Simulation summary

macedonite (PTO), K dopant on a Ti site | hybrid DFT (HSE06) (remark: this charge state isn't settled) | shortest K–O bond length, q = -1: 2.37 angstrom | off-center displacement of K (charge state -1): 0.33 angstrom | shortest K–O bond length, q = -3: 2.34 angstrom | off-center displacement of K (charge state -3): 0.27 angstrom